r2SCAN+D4 run on Y2PtN2 (space group I4/mmm) finished: magnetization M = 0.00 μB/atom
HSE06 hybrid DFT run on Cu₃TaTeSe₃ (space group R3m) finished: calculated energy band gap = 2.13 eV